r2SCAN+D3(BJ) predicts that a sheet of Hf2ZrTiSe8 [C2/m] (1 layer) has a conduction band minimum below the vacuum level of 5.32 eV.